Computed values

rhombohedral YOF [R-3m], Zn on Y's site, in the growth that favours it most, with chemical potentials relative to the elements of -2.18 eV for Zn and -8.27 eV for Y
functional: r2SCAN with HSE06 band edges
remark: not checked against measurements
energy of formation for net charge +1 with the electron chemical potential at the VBM: 1.25 eV
energy of formation for net charge 0 with the electron chemical potential at the VBM: 2.84 eV
energy of formation for net charge -1 with the electron chemical potential at the VBM: 4.02 eV
formation energy (E_F = E_g/2): 0.70 eV

reaction 2 RuCl4(g) + 17/3 SiH3N(CH3)2(g) → Ru2Si3(s) + 8/3 SiHCl3(g) + 17/3 CH3NCH2(g) + 10 H2(g)
functional: ωB97M-V with measured sublimation enthalpies and rev-vdW-DF2's formation energy of the solid
remark: this method missed its lab check
298 K reaction enthalpy: -7.91 eV

a-InGaO (In:Ga = 3:1), O atom (bonded to 2 In and 1 Ga; 2.76 Å from the defect) at an O vacancy holding two H (charge +2; as one H on metal and a hydroxyl; the missing O was bonded to 1 In and 2 Ga; nearest metals Ga at 1.7 Å, Ga at 2.2 Å, In at 2.4 Å, In at 3.2 Å and Ga at 3.4 Å)
functional: HSE06 on r2SCAN geometries
remark: such values missed their lab check; a learned potential made the glass; includes a lasting rearrangement of the glass
¹⁷O quadrupole coupling C_Q (eQV_zz/h): 4.96 MHz

molybdenum [Im-3m], iron replacing molybdenum at the pure screw (1/2)⟨111⟩ dislocation, Burgers vector b = 1/2⟨111⟩, ξ = ⟨111⟩, linear defect density of 1 per 8.1 Å
functional: PBEsol
remark: the same calculation in r2SCAN missed its lab check in other metals
E_b to the dislocation, positive if attractive: 0.48 eV

polar orthorhombic (Pca21) HfO2 with Ce on 6.25% of the cation sites, (001) film at -2% biaxial strain, one quasi-random Hf30Ce2O64 cell, uniform polarization reversal through the tetragonal structure
functional: r2SCAN+rVV10
remark: this method missed its lab check; real films switch at far lower fields
intrinsic coercive field from the maximum slope of the switching path, forward: 17.6 MV/cm
intrinsic coercive field from max. dE/dP along the path, backward switching: 17.3 MV/cm

aqueous cleavage of the Si-N bond of SiH-NH at a corner of the cage Si4(NH)6, whose other corners bear H (a cluster model of silicon nitride) by water, 3 further explicit waters, in pure water, a second alternative to the lowest path found, associative path
functional: LC-ωPBE-D3(BJ)/SMD//B3LYP-D4
remark: this method missed its lab check; ωB97M-V's Si-N barriers are far below those from measured etch rates
effective activation Gibbs energy at 25 °C (maximum rise above the lowest preceding minimum, reactants included): 82.4 kJ/mol

low-density non-crystalline InGaZnO4 (mass density 5.53 g/cm³), Zn atom (bonded to 4 O at 1.88 to 2.02 Å), quenched, defect-free, sample ID 4
functional: HSE06 on r2SCAN geometries
remark: such values missed their lab check; a learned potential made the glass
⁶⁷Zn quadrupole coupling constant (C_Q): -19.9 MHz

gaseous TiF(NH2), name: amidofluorotitanium
functional: ωB97M-V//ωB97X-D3(BJ)
ΔE_relax (cation, neutral geometry → cation geometry): -0.21 eV
energy change of the anion on relaxation from the neutral geometry: -0.04 eV

amorphous indium gallium zinc oxide with an atomic ratio of In:Ga:Zn = 1:3:2, O atom (bonded to 1 In and 2 Zn; 2.97 Å from the defect) at interstitial H (charge -1; as a hydroxyl; nearest metals Ga at 2.4 Å, Ga at 2.5 Å, Zn at 2.6 Å, Zn at 2.7 Å and In at 2.8 Å)
functional: r2SCAN
remark: not checked against measurements; a learned potential made the glass; metals trap two of the electrons, and in HSE06 such forms are almost never as stable as charge +1; without the cell's charged background, about 0.2 eV higher per unit of positive charge; with the core hole its sign may differ
O 1s binding energy shift in the initial-state approximation, relative to the O mean in the pristine film: -0.87 eV
O 1s binding energy shift in the initial-state approximation, relative to the same atom without the defect: -0.10 eV

Ge-Ge bond oxidation by aqueous peracetic acid (Ge cluster model GeHF2-GeH3), 1 M etchant plus 3 more explicit water molecules, one-step oxidation channel, not the lowest channel identified
functional: r2SCAN-D4/SMD//B3LYP-D4
remark: this method missed its lab check; ωB97M-V's barriers for Ge and SiGe are far above those from measured etch rates
effective activation Gibbs energy at 25 °C (maximum rise above the lowest preceding minimum, reactants included): 56.0 kJ/mol

zinc-blende GaAs [F-43m], Ru on Ga's site, charge +1, no free-carrier scattering, 1e20 defects/cm³
functional: HSE06 (partly with r2SCAN force constants) + T-matrix and Boltzmann transport
remark: the same calculation in r2SCAN missed its lab check on dopants that give free carriers; the defect's scattering is probably a little low; from a small supercell, whose images affect the defect strongly
mean phonon-defect scattering rate τ⁻¹ at 0.5 THz from the force-constant perturbation V_K alone: 0.0041 ns⁻¹
mean phonon-defect scattering rate τ⁻¹ at 1 THz from the force-constant perturbation V_K alone: 0.081 ns⁻¹
mean phonon-defect scattering rate τ⁻¹ at 1.5 THz from the force-constant perturbation V_K alone: 0.87 ns⁻¹
mean phonon-defect scattering rate τ⁻¹ at 2 THz from the force-constant perturbation V_K alone: 7.1 ns⁻¹
mean phonon-defect scattering rate τ⁻¹ at 3 THz from the force-constant perturbation V_K alone: 15 ns⁻¹
mean phonon-defect scattering rate τ⁻¹ at 4 THz from the force-constant perturbation V_K alone: 3.4 ns⁻¹

clean NiSi(010) surface (indexed in Pnma with b as the shortest axis), F atom (bonded to Si of the surface; one of 3 alike) of reacted ClF3 (split into Cl (on Si) and 3 × F (on Si)), coverage 0.89 × 10¹⁴ cm⁻²
functional: r2SCAN ΔSCF on r2SCAN+rVV10 geometries
remark: its lab check passed, but had no case like this; the thin slab distorts; the surface is metastable, as it has a lower form; other products may be lower
F 1s core-level binding energy relative to E_F (calibrated against one experimental peak): 684.83 eV

single Mn atom on a freestanding h-BN sheet, one layer thick, with a divacancy
functional: HSE06+rVV10 on r2SCAN+rVV10 geometries
remark: the same calculation in r2SCAN+rVV10 missed its lab check
adsorption energy at the most stable site, relative to the isolated atom (positive = bound): 6.74 eV
transition-state energy relative to the isolated atom, for passage through the sheet: -6.70 eV
relative energy of the deepest site (zero: adatom on pristine sheet): -6.56 eV
relative energy of the pass-through transition state (zero: adatom on pristine sheet): -6.52 eV

hydroxylated m-ZrO2(-111) surface (4.5 bridging OH/nm²), reaction O-H* + Ru(chd)(CO)3 → O-Ru(CO)3(chd·H)* (Ru(chd)(CO)3 = tricarbonyl(1,3-cyclohexadiene)ruthenium), slab cell with a surface area of 1.33 nm²
functional: optB88-vdW//r2SCAN+rVV10
remark: not checked against measurements
ΔE, separated reactants → adsorbed products: -0.48 eV

molybdenum disilicide [I4/mmm], point defect W_i
functional: RPBE on r2SCAN geometries
remark: not checked against measurements; may not be converged with the cell's size; it pushes an atom of Mo off its site
E_sol(W) vs. bulk W: 7.49 eV

V_O near the interface of m-HfO2 (001) over amorphous SiO2, 0.8 Å into the monoclinic HfO2 from interface 2, total charge +1, reaction: H in the O vacancy → the vacancy + H on a nearby anion
functional: r2SCAN
remark: one path at one site in one model; not checked against measurements
forward reaction barrier: 2.38 eV
energy of the transition state relative to the final state: 0.30 eV
energy of the final state relative to the initial state: 2.08 eV

bare (100) face of TiN, reaction MoCp2H2 → MoH2(C5H5)* + C5H5* (MoCp2H2 = bis(cyclopentadienyl)dihydridomolybdenum) at a full inhibitor layer of aniline (bound by aniline → C6H6N* + ½ H2; 4.5 per nm²), slab cell with a surface area of 1.78 nm²
functional: r2SCAN+rVV10
remark: not checked against measurements; from a constrained structure, not a true saddle; its electronic state is in doubt; the inhibitors move aside, over an unknown barrier
activation barrier from the adsorbed state: 4.53 eV

wurtzite Al0.67Sc0.33N co-doped with Zn (8.33% of cation sites) and Ti (8.33% of cation sites), zero stress, one Al24Sc16Ti4Zn4N48 special quasirandom structure (SQS), single-domain
functional: r2SCAN
remark: not checked against measurements
piezoelectric tensor element e31: -0.66 C/m2
piezoelectric tensor element e15: -0.19 C/m2
e31,f piezoelectric coefficient of a substrate-clamped film: -2.84 C/m2

monoclinic hafnium oxide, point defect Nb_Hf, μ_tot(q = 0) = 1 μB, μ_tot(q = -1) = 2 μB
functional: DD-r2SCAN
configuration-coordinate difference ΔQ between the q = 0 and q = -1 equilibrium geometries: 1.49 amu^½ Å
maximum ionic displacement between the 0 and -1 charge states: 0.11 Å

gaseous SH(OiPr), name: hydrido(isopropoxo)sulfur
functional: CCSD(T)//ωB97X-D3(BJ)
remark: not checked against measurements
vertical ionization energy: 9.35 eV
electron affinity (adiabatic): 0.27 eV
vertical detachment energy (VDE) of the anion: 2.29 eV

a-GaZnO (Ga:Zn = 1:1), Zn atom (neighbours O at 1.97, 2.00, 2.04, 2.11 and 2.24 Å; nearest metal Ga at 2.86 Å), quenched, defect-free, sample ID 2
functional: r2SCAN
remark: not checked against measurements; a learned potential made the glass
Zn 1s binding energy shift in the initial-state approximation, relative to the Zn mean in the pristine film: -0.60 eV

La-doped tetragonal (P42/nmc) Hf0.75Zr0.25O2 with La on 6.25% of cation sites and compensating vacancies on 1.56% of O sites, fully relaxed, single Hf23Zr7La2O63 SQS
functional: LDA
remark: not checked against measurements; the tetragonal cell is distorted, and is tetragonal only on average; the cell is held, and may deform if free
direction-averaged optical permittivity: 5.24

a-Al2O3 with an OH site density of 7.2 sites/nm², inhibitor layer of iodoethane (bound by EtI + H* → C2H5* + HI), grafting density 0.9 molecules/nm², 1.11 nm² simulation cell
functional: r2SCAN+rVV10
remark: one patch of a glass that a learned potential made; the slab has a lower form
energy of the highest occupied electronic state of the slab with respect to the vacuum level: -6.65 eV
lowest unoccupied state of the slab, referenced to vacuum: -2.03 eV

the gas-phase dissociative electron attachment e⁻ + Sb(vinyl)Cl2 → Sb(vinyl)Cl⁻ + Cl
functional: r2SCAN-D4//ωB97X-D3(BJ)
remark: not checked against measurements
0 K thermochemical threshold energy: 1.77 eV

gas-phase dissociative ionization e⁻ + Sb(OEt)3 → Sb(OEt)2 + OEt⁺ (rearranged) + 2 e⁻
functional: r2SCAN-D4//ωB97X-D3(BJ)
remark: not checked against measurements
0 K thermochemical threshold energy: 9.48 eV

gaseous IrO2, 10 Pa in a N2 background of 100 Pa
functional: unimolecular rate theory on ωB97M-V//PBE0-D3(BJ)
remark: this method missed its lab check on main-group rates; spin-contaminated
decadic logarithm of the overall unimolecular decomposition rate by single-step reactions, in s⁻¹, at 100 °C: -51.7
decadic logarithm of the overall unimolecular decomposition rate by single-step reactions, in s⁻¹, at 200 °C: -38.8
decadic logarithm of the overall unimolecular decomposition rate by single-step reactions, in s⁻¹, at 300 °C: -30.4
decadic logarithm of the overall unimolecular decomposition rate by single-step reactions, in s⁻¹, at 400 °C: -24.5

Mg on the Ga site at the 180° domain boundary on the (10-10) plane in wurtzite GaN, IDB*-type inversion domain wall (zigzag), defect in the -1 charge state, areal defect density 1/197 Å⁻², flat-wall migration
functional: r2SCAN+rVV10
remark: not checked against measurements
ΔE‡ for motion of the undefected domain wall, same area of wall: 6.711 eV

β-gallium oxide [C2/m], (H_i + C_O) complex, charge 0, spin 1/2, on the O site with 3 Ga at a mean 1.91 Å, about Cs symmetry, nucleus: Ga with 5 O at 1.94 to 2.08 Å and 1 C at 2.09 Å, 2.09 Å from the atom with the most spin, mean of 2 alike
functional: r2SCAN on HSE06 geometries
remark: this charge is never the stable one
⁶⁹Ga quadrupolar coupling constant C_Q: -10.1 MHz
net spin within the atom's Voronoi cell: 0.050 electrons

HfO2 in the polar orthorhombic (Pca2₁) phase with anion-site N (9.38%) and compensating vacancies on 4.69% of the O sites, mechanically free, Hf32O55N6 cell, monodomain, long axis as 1, polarization as 3, sign of P taken from the fluorite reference
functional: r2SCAN+rVV10
remark: not checked against measurements
stiffness matrix element C44: 79 GPa
stiffness matrix element C55: 75 GPa
stiffness matrix element C66: 105 GPa

a-InGaO (In:Ga = 1:5), Ga atom (bonded to 4 O; 2.96 Å from the defect) at an O vacancy holding two H (charge 0; as two H on metals; the missing O was bonded to 3 Ga; nearest metals Ga at 2.0 Å, Ga at 2.0 Å, Ga at 2.5 Å, Ga at 3.2 Å and Ga at 3.6 Å)
functional: LAK on r2SCAN geometries
remark: such values missed their lab check; a learned potential made the glass
gallium-71 quadrupolar coupling C_Q: 14.4 MHz

4H-SiC [P63mc], O on C's site next to interstitial F, in its lowest form at each charge
functional: HSE06
remark: not checked against measurements
formation enthalpy change ΔH_f of the defect (q = +1, E_F = E_VBM) at -1.5% hydrostatic volumetric strain: 210 meV
formation enthalpy change ΔH_f of the defect (q = +1, E_F = E_VBM) at +1.5% hydrostatic volumetric strain: -204 meV
change in defect formation energy at -2% biaxial strain in the (001) plane for charge state +1, with the Fermi level at the VBM: 484 meV
change in defect formation energy at +2% biaxial strain in the (001) plane for charge state +1, with the Fermi level at the VBM: -401 meV
formation enthalpy change of the defect in charge state +1 with uniaxial loading along [100] to -1% strain, preferred orientation, Fermi energy at the valence-band edge: 61 meV
formation enthalpy change of the defect in charge state +1 with uniaxial loading along [100] to +1% strain, preferred orientation, Fermi energy at the valence-band edge: -110 meV

amorphous indium gallium zinc oxide with an atomic ratio of In:Ga:Zn = 1:1:2, O atom (bonded to 1 Ga and 3 Zn; 2.77 Å from the defect) at interstitial H (charge +1; as a hydroxyl; nearest metals Ga at 2.4 Å, Zn at 2.5 Å, Zn at 2.6 Å, Zn at 2.8 Å and Ga at 2.9 Å)
functional: HSE06 on r2SCAN geometries
remark: such values missed their lab check; a learned potential made the glass
¹⁷O quadrupole coupling C_Q (eQV_zz/h): -3.24 MHz